When the (11-20) surface of Mg2AsI (R3m) (11.0 Å film) is calculated with PBE+D3(BJ) (remark: doubtful: it includes the strain energy of another functional's geometry), the surface energy σ is 0.46 J/m².
When a (0001)-oriented film of In2O3 (thickness ≈ 10 Å, Sc substituted for the outermost In) is calculated with PBE, the ionization potential is 6.45 eV.
When neutral Se on the S site in Cd2SSe (P-4m2) (in-plane strain: +1.5% biaxial, plane: (001), cell size: 32 atoms, μi = μi(pure element)) is calculated with PBEsol, the defect formation energy is 0.10 eV.
When a S dopant on an As site in chalcopyrite ZnGeAs2 (sublattice concentration 1/16) is calculated with LDA (remark: doubtful: it includes the strain energy of another functional's geometry), the substitution energy is -0.06 eV.
We ran PET-MAD-S 1.6 (machine-learned potential) on Ta5NbN6 (P-62m) and found that its C44 is 187.2 GPa, its Hill-averaged Poisson ratio is 0.234, its polycrystalline longitudinal sound velocity is 6.280 km/s, its transverse sound velocity vt of the polycrystalline aggregate is 3.703 km/s and its Debye characteristic temperature from elastic data is 542.2 K.
We ran PBEsol on the (110) surface of fct PtCo (9.4 Å thin film) and found that its E_vac − EF is 5.18 eV.
When a neutral interstitial H atom in MgLi7 (P-6m2) (Mg-rich environment, 48 atoms per supercell) is calculated with PBE (remark: doubtful: it includes the strain energy of another functional's geometry), the defect formation energy is -0.43 eV.
When the (001) surface of MnP-type PtSi (9.0 Å thin film) is calculated with PBEsol, the D(E) averaged from about 0.2 eV below to about 0.2 eV above EF is 0.438 states/eV per atom.
When InAgAu3 (P3m1) is calculated with MACE-MPA-0 (machine-learned potential), the C11 is 92.00 GPa, the C12 is 86.50 GPa, the C13 is 59.99 GPa, the C33 is 129.6 GPa and the C44 is 9.00 GPa.
We ran HSE06@PBE on scheelite WSrO4 and found that its calculated minimum vertical band gap is 6.252 eV.
We ran PBEsol on AlSb (F-43m) (remark: doubtful) and found that its static dielectric constant κ is 13.3. Experiment gives it a static permittivity of 11.21 (zincblende, 300 K).
When an Ag dopant on a Mg site in ZnMgO2 (R-3m) (sublattice concentration 1/7) is calculated with PBEsol, the net spin magnetic moment per cell is 0.999 μ_B and the highest spin moment of any atom is 0.333 μ_B.
We ran PW91 on a freestanding sheet of TaZr3Te8 (P2/m) (layer number N = 1) (remark: doubtful) and found that its D(E) averaged from about 0.2 eV below to about 0.2 eV above EF is 0.484 states/eV per atom.
We ran PBEsol on SrZn13 (Fm-3c) and found that its D(E) averaged from about 0.4 eV below to about 0.4 eV above EF is 0.158 states/eV per atom.
When the (100) surface of Al4GaP5 (I-4m2) (5.8 Å thin film) is calculated with revPBE+D3(BJ) (remark: doubtful: it includes the strain energy of another functional's geometry), the surface energy σ is 1.31 J/m².
We ran LDA (VWN) on a freestanding sheet of VTiS4 (P2/m) (layer number N = 1) and found that its magnetic moment per atom is 0.00 μB per atom.
When the (110) surface of zinc-blende ZnSe (F-43m) (4.1 Å film) is calculated with LDA+U (remark: doubtful: it includes the strain energy of another functional's geometry), the surface energy σ is 0.44 J/m². Measurements on it find a surface energy of 0.6 J/m² ((110) face, fracture energy, fracture experiments).
When a Zn dopant on an In site in Ga3InSe4 (P3m1) (sublattice concentration 1/4) is calculated with MACE-MPA-0+D3(BJ) (machine-learned potential), the substitution energy is 0.24 eV.
When a neutral Hf vacancy in Hf2CO (R-3m) (28-atom cell, from the pure elements) is calculated with PBEsol, the defect formation energy is 2.49 eV.
When the (11-20) surface of NbSiC2 (P63mc) (6.4 Å thin film) is calculated with PBEsol, the ionization potential is 4.19 eV.
We ran PBEsol on the (11-20) surface of Ga2Al3As4Sb (R3m) (4.1 Å film) and found that its conduction band minimum below the vacuum level is 3.79 eV.
When the (110) surface of InAlN2 (I-42d) (9.9 Å film) is calculated with r2SCAN, the conduction band minimum below the vacuum level is 3.98 eV.
When the (100) surface of Na3K2Cl5 (I4/mmm) (6.3 Å thin film) is calculated with PBE+D3, the ionization potential is 5.84 eV.
We ran PBEsol on a neutral Li-on-W antisite in Li2ZrWO6 (R3) (40-atom cell) and found that its net spin magnetic moment per cell is 4.999 μ_B and its highest spin moment of any atom is 0.607 μ_B.
We ran r2SCAN on the (111) surface of L12 AlZr3 (10.1 Å thin film) and found that its E_vac − EF is 4.10 eV.
When a freestanding sheet of SnGeS2Se2 is calculated with HSE06 (remark: doubtful), the conduction band minimum below the vacuum level is 5.49 eV.
We ran LDA+U on the (001) surface of rutile-type VF2 (6.6 Å thin film) and found that its calculated band gap Eg is 0.74 eV.
When the (001) surface of WAg4O4 (I4/mmm) (7.3 Å thin film) is calculated with HSE06@PBE, the ionization potential is 5.43 eV.
When full-Heusler AlRu2Ti is calculated with PBE (remark: doubtful), the D(E) averaged from about 0.4 eV below to about 0.4 eV above EF is 0.727 states/eV per atom.
We ran PBE on AlScO3 (Cm) and found that its average distance between Al and its 4 nearest neighbours is 1.884 angstrom.
When the (11-20) surface of SnMgSSe (R3m) (3.9 Å thin film) is calculated with LDA, the surface energy σ is 0.33 J/m².
We ran WC on the (110) surface of InAgTe2 (I-42d) (6.8 Å thin film) and found that its ionization potential is 5.27 eV.